When Al1 Cu2 Ti1 (P6_3/mmc) is calculated with HSE, the calculated band gap Eg is 0.0 eV.

When Pt5 Rh4 (I4/mmm) is calculated with r2SCAN-L, the calculated band gap Eg is 0.0 eV.

When the (010) surface of Bi2InS4I (C2/m) (3.9 Å film) is calculated with HSE, the calculated band gap Eg is 3.0 eV.

When Ge2 La3 Ni3 (Cmcm) is calculated with HISS, the calculated band gap Eg is 0.0 eV.